Calculated properties

Q: What does r2SCAN give for trigonal KAlMo2O8 (P-3m1)?
A: The band center of the strongest IR absorption is 873 cm^-1, the infrared intensity I_IR of the strongest IR-active phonon is 4270 km/mol, the total IR intensity is 9232 km/mol and the ω_LO,max is 1011 cm^-1.